## CaLaMnNbO6 (Pc)
r2SCAN+U results
K/G: 2.29
compressional wave velocity: 6.58 km/s
transverse wave speed c$_{T}$: 3.46 km/s
Debye-averaged speed of sound: 3.86 km/s
characteristic Debye temperature Θ: 492 K
minimum lattice contribution to the thermal conductivity: 1.4 W/mK

## Y4NiMn3O12 (P-1)
r2SCAN+U results
K/G: 2.27
compressional wave velocity: 7.12 km/s
transverse wave speed c$_{T}$: 3.75 km/s
Debye-averaged speed of sound: 4.19 km/s
characteristic Debye temperature Θ: 559 K
minimum lattice contribution to the thermal conductivity: 1.6 W/mK

## Tl$_{2}$B$_{12}$H$_{12}$ (thallium dodecahydro-closo-dodecaborate) (Fm$\bar{3}$, cubic)
r²SCAN results
K/G: 3.25
compressional wave velocity: 2.68 km/s
transverse wave speed c$_{T}$: 1.25 km/s
Debye-averaged speed of sound: 1.41 km/s
characteristic Debye temperature Θ: 185 K
minimum lattice contribution to the thermal conductivity: 0.56 W/mK

## CaMg$_{11}$Ag (C2/m, monoclinic)
r²SCAN results
remark: metallic, and in good metals electrons carry most of the heat
K/G: 1.63
compressional wave velocity: 5.65 km/s
transverse wave speed c$_{T}$: 3.28 km/s
Debye-averaged speed of sound: 3.64 km/s
characteristic Debye temperature Θ: 380 K
minimum lattice contribution to the thermal conductivity: 0.83 W/mK